Computed values

Q: What does r²SCAN+rVV10 give for NaLaC2O6 (space group Pmc21)?
A: The mass per unit volume is 3.97 g/cm^3, the formation energy with respect to competing phases is -51 meV atom⁻¹ and the cohesive energy is 6.14 eV per atom.